DFT results

At the HSE06 level, Na2PtS2 in Immm (uniaxial strain ∥ [010]: +1.6%) (remark: doubtful) shows an electron band mass of 0.41 m0. According to BLYP, Sr3TaN3 in Cmcm has an electron band mass of 0.78 m0. According to r²SCAN, AgZnAlSe3 in Cm (Cm order with 57% unlike pairs) has an electron band mass of 0.15 m0. At the DD-RSH-CAM level, In2AlTeSe2 in Cm shows a calculated lowest direct band-gap energy E_dir of 1.766 eV. At the HSE06 level, Sc8AlInBi2N4 in Imm2 (biaxial ε∥ = +3%, (001) plane) shows a N(E) within ~0.4 eV of EF of 0.404 states/eV per atom. According to r²SCAN, NiAlPb in F-43m has a N(E) within ~0.2 eV of EF of 0.342 states/eV per atom, a ⟨vF⟩ of 9.631 10⁵ m/s, a modulus of rigidity (Hill average) of 38.51 GPa, an aggregate Young's modulus Y (VRH) of 101.5 GPa, a C11 of 150.6 GPa and a C12 of 63.37 GPa. According to GGA-PBEsol, Co2NiPd3 in P3m1 (on the lattice of Co2NiCu3) has a net magnetization of 0.83 μB/atom. At the MACE-MPA-0 (machine-learned potential) level, Ti2CrIr2CuGa2 in Fmm2 shows an incompressibility of 188 GPa. According to r2SCAN+rVV10, Mo2As3 in C2/m (uniaxial strain ∥ [001]: +2%) has an average volume per atom of 17.4 Å³/atom. At the PET-OMat-S (machine-learned potential) level, Ag2HgPbS2Te2 in Aem2 shows a modulus of rigidity (Hill average) of 9.52 GPa, an aggregate Young's modulus Y (VRH) of 26.42 GPa, a ν (Hill average) of 0.388, an aggregate compressional wave velocity VP of 2.854 km/s, a S-wave velocity of the polycrystalline material of 1.222 km/s and a Debye temperature (elastic) of 131.3 K. At the MS-PBEl level, KSc2NbO6 in C2/m shows a calculated lowest direct band-gap energy E_dir of 3.661 eV. At the HSE06 level, CaAl2ZrO6 in R3 shows a calculated lowest direct band-gap energy E_dir of 6.257 eV. According to HSE06, ZnInGaSe3Te in P1 (P1 order with 50% unlike pairs) has a calculated energy band gap of 1.67 eV. According to r²SCAN, PdIn5 in P4/mmm (+0.75% uniaxial strain along [110]) has an average volume per atom of 25.2 Å³/atom. According to RS-DDH, Ge2Sn3ZnO6 in P4mm has a calculated energy band gap of 1.45 eV. At the GGA-PBEsol level, IrPd7 in Fm-3m shows a ν (Hill average) of 0.360, an aggregate compressional wave velocity VP of 4.875 km/s, a S-wave velocity of the polycrystalline material of 2.283 km/s and a Debye temperature (elastic) of 314.2 K. According to LDA, Hg2ZnSb2 in P3m1 (-0.5% biaxial strain in the (0001) plane) has a N(E) within ~0.2 eV of EF of 0.441 states/eV per atom. According to GGA-PBEsol, ZrTa3 in Fm-3m (in the TiTa3 lattice) has an incompressibility of 220 GPa. At the rSCAN level, KHg2PSe4 in I222 shows a directional harmonic mean hole mass ⟨1/mh*⟩⁻¹ of 0.340 m0. At the GGA-PBEsol level, TiNi in R-3m (remark: doubtful: it relaxed to a cell whose proportions differ from the given one's by over 8%) shows a formation energy per atom of -0.10 eV/atom. In the lab, TiNi (phase not stated) shows a formation enthalpy of -16.05 kcal/mol (298 K). According to r²SCAN, Sr2Au2Bi in P4/mbm has a formation energy per atom of -0.82 eV/atom. At the r²SCAN level, NbMoAlC in P-3m1 shows an average volume per atom of 13.9 Å³/atom. According to LDA, Zr3PdNiCuAl3 in P-6 has a N(E) within ~0.2 eV of EF of 0.635 states/eV per atom. At the GGA-PBEsol level, Si2ZrGeO8 in I-42m shows an average volume per atom of 9.6 Å³/atom.